Pb5S2Se3 (space group R-3m); r²SCAN; formation energy: -0.68 eV per atom
SnCdAu2SeSTe2 (space group Cm); AM05 (remark: doubtful: it includes the strain energy of another functional's geometry); formation energy: -0.14 eV per atom